Simulation summary

beryllium fluoride (BeF2) [I-43m]; r2SCAN+rVV10; enthalpy of formation: -3.5 eV/atom; vs experiment: BeF2 (phase not stated): formation enthalpy -1000 kJ/mol, or -3.5 eV/atom (298 K)
lithium beryllium palladium bromide (LiBePdBr5) [Pm]; r²SCAN; clamped-ion dielectric permittivity ε(∞): 3.79
RbGaSi2O6 [C2221]; r²SCAN; V/N: 16 Å3/atom
lithium scandium hafnium nitride (LiScHf2N4) [I-4m2]; PBEsol; computed band gap Eg: 0.0 eV
CsLiBr2 [I-42d]; r²SCAN; pressure dependence of the mean index of refraction d⟨n⟩/dP: 39.11 10⁻³ per GPa; max. stress optical coefficient (SOC): 7.8 per TPa; highest AO figure of merit for longitudinal acoustic waves: 41.25 10⁻¹⁵ s³/kg
strontium zinc antimonide (SrZnSb2) [I4/mmm]; r2SCAN+rVV10, with faces that a learned potential relaxed and DFT didn't; E_f (5 nm NP, from slabs relaxed by MLIP, not DFT): -0.546 eV/atom
lithium barium magnesium silicide (Li2BaMg2Si2) [R-3m]; linear response in PBEsol; λe-ph: 0.14
sodium strontium lead oxide (Na2Sr2PbO5) [P-1]; r²SCAN; r2SCAN full-QHA average linear CTE at room temperature: 16.0 10⁻⁶/K; degree of cancellation of the positive CTE contribution by negative thermal expansion (NTE) modes at room temperature, calculated with r2SCAN: 0.0 %; r2SCAN-calculated average linear TEC mismatch with a 17 × 10⁻⁶ K⁻¹ target at room temperature: 2.1 10⁻⁶/K